Computed values

Q: What does HISS give for AgMnSe2(11-20) (space group R3m) (7.3 Å film) (remark: not the ground state; doubtful: this k-mesh is coarse for a metal)?
A: The electron affinity χ is 5.41 eV.

Q: What does LDA give for Sb2AsSe2 (space group C2/m)?
A: The DOS near E_F (about ±0.4 eV) is 0.101 states/eV per atom.

Q: What does HSE06 give for FeCoGaSi(110) (space group F-43m) (5.9 Å film) (remark: doubtful: it includes the strain energy of another functional's geometry)?
A: The surface formation energy is 1.88 J m-2.

Task: estimate the HSE06 result for SrPt2ZnGe(100) (space group I-4m2) (8.7 Å film) (remark: doubtful).
Answer: DOS near E_F (about ±0.2 eV) 0.337 states/eV per atom

Q: What does rev-vdW-DF2 give for Al2Se2S (space group P1) (remark: doubtful: it includes the strain energy of another functional's geometry)?
A: The formation energy referenced to the Imm2 phases of Al2S3 and Al2Se3 is 5.777 meV/atom.

Q: What does HSE06 give for a neutral As vacancy in HfNi2As2 (space group P-3m1) (30-atom cell)?
A: The DOS near E_F (about ±0.4 eV) is 0.403 states/eV per atom.

Task: estimate the r2SCAN result for a neutral Ta-on-Nb antisite (site 1 of 3) in TaNb7 (space group I4/mmm) (32-atom cell, Ta-rich).
Answer: energy of formation 0.00 eV

Q: What does r2SCAN give for ZrMn6Ge6 (space group P6/mmm)?
A: The E_form is -0.29 eV per atom.